First-principles data

* clean (110) surface of GaP, neutral Be atom on Ga's site, A = 1.25 nm² per surface cell: r2SCAN+rVV10 mean length of the Be atom's bonds to the host (in the top atomic layer) 2.13 Å, mean length of the Be atom's bonds to the host (in the second atomic layer) 2.21 Å, mean length of the Be atom's bonds to the host (in the third atomic layer) 2.21 Å, mean length of the Be atom's bonds to the host (in the fourth atomic layer) 2.21 Å, mean length of the Be atom's bonds to the host (in the sixth atomic layer) 2.21 Å